Within LDA+SOC, HfSnS4 (P-3m1) (under an applied pressure of 0.5 GPa) is found to have a hole effective mass mh* harmonically averaged over directions of 0.625 m0. Within DFT (PBEsol), ordered Ge1.5Si1.5N4 (P-6) ((0001)-plane biaxial strain: -2.25%, cell clamped out of plane) (remark: doubtful) is found to have a hole effective mass mh* harmonically averaged over directions of 1.643 m0 and a strain energy of 19.98 meV/atom. Within DFT (PBE), Ga3AlP3As (Cm) ((001) in-plane biaxial strain of +3%) is found to have a hole effective mass mh* harmonically averaged over directions of 0.176 m0, a strain energy of 16.16 meV/atom and a direction-averaged in-plane stress σip (positive for tension) of 3.957 GPa. HfSnSi2O8 (P3) was studied in DFT (PBE), where its hole effective mass mh* harmonically averaged over directions equals 1.587 m0. K3InF6 (Fm-3m) was studied in GLLB-SC, where its hole effective mass mh* harmonically averaged over directions equals 1.581 m0. CdSc2O4 (I-4) (under an applied pressure of 4 GPa) was studied in DFT (r2SCAN) (remark: doubtful), where its hole effective mass mh* harmonically averaged over directions equals 3.148 m0. Within revPBE, ordered Sn0.25Si0.75O2 (P3) (at the lattice parameters of GeSi3O8) is found to have a hole effective mass mh* harmonically averaged over directions of 2.327 m0. RbMg4ScAs4 (P2/m) (+1% biaxial strain in the (001) plane) was studied in DFT (PBEsol), where its hole effective mass mh* harmonically averaged over directions equals 0.208 m0, its strain energy equals 1.373 meV/atom and its direction-averaged in-plane stress σip (positive for tension) equals 0.957 GPa. 2H-SnS2 was studied in PBEsol+D3, where its hole effective mass mh* harmonically averaged over directions equals 0.615 m0. ordered InSe0.75S0.25 (P3m1) was studied in PBEsol+D3(BJ), where its hole effective mass mh* harmonically averaged over directions equals 0.134 m0. MgCdZnO3 (P3m1) (uniaxial [1-100] strain of +1.5%, laterally clamped) was studied in GLLB-SC (remark: doubtful), where its hole effective mass mh* harmonically averaged over directions equals 1.256 m0. ScTiTaO6 (P42nm) was studied in RPBE, where its hole effective mass mh* harmonically averaged over directions equals 2.379 m0. Within DFT (PBEsol), ordered Sn0.5Si0.5O2 (P2) (ε_[100] = +1.5%, uniaxial) (remark: doubtful) is found to have a hole effective mass mh* harmonically averaged over directions of 5.567 m0. Within GLLB-SC, Rb5AgTe3 (P-62m) (under an applied pressure of 2 GPa) is found to have a hole effective mass mh* harmonically averaged over directions of 1.848 m0. orthorhombic perovskite BaTiO3 was studied in DFT (PBEsol) (remark: doubtful), where its hole effective mass mh* harmonically averaged over directions equals 1.150 m0. Within DFT-LDA, PbHg4S5 (Imm2) ((100) in-plane biaxial strain of +1%) is found to have a hole effective mass mh* harmonically averaged over directions of 2.094 m0. SnO (Pmn21) ((010) in-plane biaxial strain of -1%) was studied in DFT-LDA, where its hole effective mass mh* harmonically averaged over directions equals 0.801 m0, its strain energy equals 1.006 meV/atom and its direction-averaged in-plane stress σip (positive for tension) equals -0.921 GPa. cubic perovskite RbZnF3 (Pm-3m) ((110) in-plane biaxial strain of +1%) was studied in DFT (PBEsol) (remark: doubtful), where its hole effective mass mh* harmonically averaged over directions equals 1.231 m0. LiGaS2 (R3m) was studied in DFT (PBE), where its hole effective mass mh* harmonically averaged over directions equals 0.814 m0. Ba3SrZr2O8 (Amm2) (-1.5% uniaxial strain along [001]) was studied in DFT (r2SCAN) (remark: doubtful), where its hole effective mass mh* harmonically averaged over directions equals 2.090 m0. Within DFT (PBE), monoclinic Na2CO3 ((010) in-plane biaxial strain of +2%) (remark: doubtful) is found to have a hole effective mass mh* harmonically averaged over directions of 3.073 m0. Within DFT (PBEsol), HfMoO5 (C2/m) (Cm order with 86% unlike pairs) (remark: doubtful) is found to have a hole effective mass mh* harmonically averaged over directions of 2.029 m0. MgBi2TiO6 (R3) was studied in DFT-LDA (remark: doubtful), where its hole effective mass mh* harmonically averaged over directions equals 2.137 m0. ordered Ga0.5Al0.5P (Pmc21) (under +2.25% shear between [010] and [001]) was studied in DFT (PBE), where its hole effective mass mh* harmonically averaged over directions equals 0.336 m0, its strain energy equals 1.300 meV/atom and its shear stress τ equals 0.887 GPa. Within AM05, Ba2HfZrO6 (P4/mmm) (at the lattice parameters of Pb2HfZrO6) (remark: doubtful) is found to have a hole effective mass mh* harmonically averaged over directions of 1.200 m0. Within DFT-LDA, SnGe2N4 (Imma) ((001) in-plane biaxial strain of +0.75%) is found to have a hole effective mass mh* harmonically averaged over directions of 0.739 m0. YGaAlN3 (Cm) was studied in DFT (PBEsol), where its hole effective mass mh* harmonically averaged over directions equals 1.223 m0. Within DFT (PBEsol), ordered Hf0.75Zr0.25O2 (Cmmm) (remark: doubtful) is found to have a hole effective mass mh* harmonically averaged over directions of 0.704 m0. Within DFT-LDA, Al4PAs2Sb (Pm) (+2.4% uniaxial strain along [001], other dimensions held) (remark: doubtful) is found to have a hole effective mass mh* harmonically averaged over directions of 0.369 m0. monoclinic WO3 (P21/c) was studied in DFT-LDA, where its hole effective mass mh* harmonically averaged over directions equals 1.959 m0. Within DFT-LDA, MgCu2SiSe4 (Pmn21) (-4.5% uniaxial strain along [100], other dimensions held) is found to have a hole effective mass mh* harmonically averaged over directions of 0.366 m0. Al4TeSeS2 (P3m1) was studied in r2SCAN+D4, where its hole effective mass mh* harmonically averaged over directions equals 0.312 m0.